With r²SCAN, we obtain for K3Ta(O2)4 (potassium tetraperoxotantalate) in I-42m, no. 121 a crystallographic density Dx of 3.93 g cm⁻³, a ΔE vs. competing phases of 122 meV atom⁻¹ and a cohesive energy per atom of 4.34 eV per atom.
With r²SCAN, we obtain for Ti5CrSb2 in I4/mcm a crystallographic density Dx of 6.26 g cm⁻³, a ΔE vs. competing phases of 42 meV atom⁻¹, a cohesive energy per atom of 4.38 eV per atom and a total density of states (TDOS) at EF of 0.73 per eV per atom.